Computed values

Compound  Symmetry  Case  Functional  Remark  Result
magnesium copper silicide MgCuSi  P31m  neutral Cu-on-Si antisite (next to 6 Cu and 3 Mg), 27-site supercell  AM05  -  density of states within about 0.4 eV of the Fermi level 0.358 states/eV per atom
niobium gallium antimonide Nb5Ga2Sb  I4/mcm  neutral Sb vacancy, 32-site supercell  r2SCAN  -  density of states within about 0.4 eV of the Fermi level 0.547 states/eV per atom
KGeH3  P21/m  In substituting for Ge, 1 in 6  r2SCAN  -  net spin moment of the cell 1 μB; largest spin moment on one atom 0.036 μB
Ti3C2O  C2/m  neutral C vacancy (site 3 of 3), 36-atom cell  rev-vdW-DF2  -  density of states within about 0.4 eV of the Fermi level 0.392 states/eV per atom
hexagonal Ti3Sn  -  -  vdW-DF-C09  -  density of states within about 0.4 eV of the Fermi level 1.227 states/eV per atom
WPd4 intermetallic  I4/m  -  MS-B86bl  -  density of states within about 0.4 eV of the Fermi level 0.690 states/eV per atom
(11-20) Ga2AlBAs4 surface  R3m  slab thickness = 5.8 Å  r2SCAN  -  surface energy 0.65 J/m2
titanium tantalum nitride Ti4TaN4  I4/m  -  HSE06  doubtful: it includes the strain energy of another functional's geometry  energy of formation -1.63 eV/atom
Hf5Fe4Zn intermetallic  P4/mmm  -  PET-OMat-S (machine-learned potential)  -  lowest optical phonon at the zone centre (negative if imaginary) 40.43 cm⁻¹
titanium tantalum carbide Ti3TaC  C2/m  F-on-C substitution, sublattice concentration 1/6  SOGGA11  -  density of states within about 0.4 eV of the Fermi level 1.110 states/eV per atom
CoNiCu3 intermetallic  Cm  -  PBEsol  -  net moment 0.32 μB/atom
Y3PtPd2Sn3 intermetallic  P-62m  (10-10) face, slab thickness = 12.9 Å  PET-MAD-S 1.6 (machine-learned potential)  -  surface energy 1.32 J/m2
Sr4SbTe2Cl  I4/mmm  -  SevenNet-0 (machine-learned potential)  -  volume 37.0 Å³/atom
BaSb2B2O7  R32  As substituting for Sb, 1 in 8  SG4  -  substitution energy 0.00 eV
Y6Bi2Sb3Te  P-1  -  PBEsol  -  density of states within about 0.4 eV of the Fermi level 0.234 states/eV per atom
magnesium lanthanum nitride MgLa2N2  I4/mmm  Mn-on-Mg substitution, sublattice concentration 1/5  rMS-RPBEl  -  density of states within about 0.4 eV of the Fermi level 0.351 states/eV per atom; spin polarisation near the Fermi level -6.52 %; net spin moment of the cell 3.409 μB; largest spin moment on one atom 3.554 μB
langasite-type Pb3Mn3P2TeO14  -  -  PBEsol+DMFT  not the ground state  largest lasting moment of a d shell in the paramagnet 4.839 μB; largest instantaneous moment of a d shell 4.856 μB
ordered In0.4Al0.6P0.8As0.2  Imm2  -  DD-RSH-CAM  -  computed band gap 2.19 eV
TeAsI  P21/m  2D slab, 1 ML  HSE06+D3  -  electron affinity 4.21 eV
La2PtPd2 intermetallic  Immm  (001) face, slab thickness = 12.1 Å  r2SCAN  -  work function 2.27 eV
HfNb2P  Cmcm  (010) surface, 14.7 Å film  TM  -  work function 3.85 eV
AgZnGaSe3  Cm  neutral Ga-on-Ag antisite, 36-atom cell, from the pure elements  HSE06  doubtful: it includes the strain energy of another functional's geometry  defect formation energy 1.07 eV
fluorite PaO2  -  -  r2SCAN+SOC  -  computed band gap 0.00 eV
W5Al6  Cmmm  -  revTPSS  -  computed band gap 0.00 eV
calcium mercury oxide CaHgO2  R-3m  (11-20) face, slab thickness = 3.6 Å  HSE06  -  surface energy 0.43 J/m2
ordered Zn2S0.5Se0.5Po  I-42m  -  r2SCAN  -  hole mass (harmonic mean over directions) 0.136 m_e
ordered LiMg0.5Zn0.5N  R3m  -  HSE06  -  lattice constant a 3.473 Å; lattice constant c 16.98 Å; density 3.695 g/cm³; mean distance to the nearest neighbour 2.093 Å; shortest distance between two atoms 2.067 Å
SrCa2Zn2Ga2 intermetallic  R-3m  neutral Zn vacancy, 28-atom simulation cell, with respect to the elemental phases  r2SCAN  -  defect formation energy 1.22 eV
Ti2AlC MAX phase  P63/mmc  -  r2SCAN+rVV10  -  density of states within about 0.4 eV of the Fermi level 0.365 states/eV per atom
PtNiAl2  I-4m2  neutral Pt vacancy, 36-atom cell  OFR2  -  density of states within about 0.4 eV of the Fermi level 0.283 states/eV per atom
CoFe intermetallic  Cmme  (010) face, slab thickness = 4.0 Å  PBEsol  -  net moment 2.29 μB/atom
palladium gold arsenide Pd5AuAs  P4/mmm  neutral As vacancy, 28-site supercell  r2SCAN  -  mean outward shift of the defect site's first shell of neighbours -0.068 Å; largest shift of a host atom 0.073 Å